First-principles data

Within r2SCAN, Hf15.6Si14.5La6.2O52.3N11.5 glass (remark: a learned potential made the glass) is found to have a dielectric constant κ (static) of 14.1.